Simulation summary

Task: estimate the r2SCAN meta-GGA result for OsSi2P4 in Pc, #7.
Answer: formation energy ΔE_cp relative to the most competing phases 12 meV/atom

Task: estimate the r2SCANh result for Li2Ba2AgAsTe2 in P63/mmc, #194.
Answer: calculated direct gap E_g^dir 1.45 eV, ρ_calc 5.06 g cm⁻³ and formation energy ΔE_cp relative to the most competing phases 22 meV/atom

Task: estimate the r2SCAN meta-GGA result for HfSiSe in P4/nmm, #129.
Answer: magnetic moment 0.00 μ_B/atom

Task: estimate the r2SCAN meta-GGA result for Pb4TiIr3O14 in R-3m, #166.
Answer: bulk elastic modulus 167 GPa